Simulation summary

## Cl at the W Σ3 (111) symmetric tilt GB with [1$\bar{1}$0] tilt axis (bcc), energetically preferred site, 0.70 nm² of boundary area per solute atom
r2SCAN results
distance from the Cl solute to the nearest W atom: 2.27 Å
Bader charge of the Cl solute: -1.02 e
atomic volume of the Cl solute (Voronoi): 13.3 Å^3